Calculations on a neutral As-on-P antisite (site 3 of 4) in InGa7P7As (space group Cm) (32-atom cell) with PBEsol yield a theoretical largest energy gap near the Fermi level of 1.259 eV and a theoretical E_LUMO − E_HOMO of 1.259 eV.

Calculations on Al_Sn (site 3 of 5) in ordered Sn0.875Ge0.125O (space group P4mm) (1 out of 14) with HSE06 yield a theoretical largest energy gap near the Fermi level of 0.838 eV and a theoretical E_LUMO − E_HOMO of 0.000 eV.

With DD-RSH-CAM, we obtain for stannite Cu2CdSiTe4 (space group I-42m) a theoretical largest energy gap near the Fermi level of 1.373 eV and a theoretical E_LUMO − E_HOMO of 1.373 eV.

Calculations on Cu_Zn in Zn2Sn2PSb3 (space group C2) (1 out of 8) with HSE06 yield a theoretical largest energy gap near the Fermi level of 0.473 eV and a theoretical E_LUMO − E_HOMO of 0.000 eV.